First-principles data

We ran B3LYP-D4/C-PCM with 12 explicit outer waters on aqueous [ReO3(H3SiO4)(H2O)2] (octahedral, singlet, ligand bound by 1 O, protonated at O ×3; ligand, in any protonation state: silicate) and found that its Re–O(ligand) distance (mean) is 1.958 Å, its average Re–O distance to the oxo ligands is 1.725 Å, its average rhenium–water bond length is 2.259 Å, its number of hydrogen bonds accepted from the solute by outer-shell water molecules is 6 and its number of HOH···solute hydrogen bonds from the outer waters is 5.